crystal, system, method, remark, "minimum segregation energy over all sites, relative to a substitutional site in bulk CoSi₂ (negative if bound) [eV]"
As replacing Si at the Σ11 (113)[1-10] STGB in fluorite-structure CoSi₂, one segregated atom for every 0.94 nm² of boundary, r2SCAN, not checked against measurements, -0.14